Calculated properties

According to r²SCAN+rVV10, ThSnAsN (P$\bar{3}$m1, No. 164) (NSP calculation) has an average volume per atom of 22 Å^3/atom. At the r²SCAN+U level, wolframite-type NiMoO4 (P2/c) shows a mass density of 5.69 g cm⁻³ and a formation energy ΔE$_{cp}$ relative to the most competing phases of -65 meV/atom. At the r²SCAN level, Nb3Cu2Bi2 (P4/mmm) shows a computed band gap E$_g$ of 0.0 eV. According to r²SCAN, Ca$_3$YO$_3$N (I$\bar{4}$2m, No. 121) has a net magnetic moment μ of 0.0 μB/atom. According to r²SCAN, NbVO$_5$ (Pnma, No. 62) has an average volume per atom of 14 Å^3/atom. At the r²SCAN level, Cu$_6$IrO$_8$ (P2/m, No. 10) shows a formation enthalpy of -0.7 eV/atom. At the r²SCAN+rVV10 level, Al8Sb2Te9 (P21) shows an average volume per atom of 31 Å^3/atom. According to HSE, CsNbWO$_5$F$_2$ (Pmn2$_1$, No. 31) has a computed E$_g$^dir of 3.32 eV. At the r²SCAN level, MgGe$_2$W$_3$O$_{12}$ (R$\bar{3}$c, No. 167) shows a mass density of 5.44 g cm⁻³ and an E$_{coh}$ per atom of 5.84 eV/atom. At the r²SCAN level, RbAgZrSeS$_2$ (Pnma, No. 62) shows a formation enthalpy of -1.4 eV/atom. According to r²SCAN, the (11-20) surface of Ca4CuAsS3 (P63/mmc) has a surface energy γ of 1.0 J/m². According to r²SCAN, monoclinic Nb$_{12}$O$_{29}$ (remark: the magnetic order is undecided) has a net magnetic moment μ of 0.0 μB/atom. At the r²SCAN level, a (100)-oriented Sr$_3$Ge$_2$ surface (P4/mbm, No. 127) shows a WF of 2.6 eV. At the the study of doping limits (r²SCAN+rVV10, against HSE06's band edges) level, LiZn$_2$InS$_4$ (I$\bar{4}$, No. 82) shows a p-type doping limit above the VBM of 0.95 eV and an n-type doping limit below the conduction band minimum of 0.54 eV. According to r²SCAN+rVV10, Zr$_3$Ru$_4$Bi (P4/mmm, No. 123) has a mass density of 10.60 g cm⁻³, a formation energy ΔE$_{cp}$ relative to the most competing phases of 78 meV/atom, an E$_{coh}$ per atom of 6.37 eV/atom and a DOS at the Fermi level of 0.42 per eV per atom. According to r²SCAN, Li2Mg2Hf3N6 (C2/m) has a net magnetic moment μ of 0.0 μB/atom.